DFT results

With SCAN, we obtain for InGaAl4As6 (Cm) (remark: doubtful: it includes the strain energy of another functional's geometry) an energy of mixing from InAl2As3 and GaAl2As3 in the Imm2 structure of 3.144 meV/atom.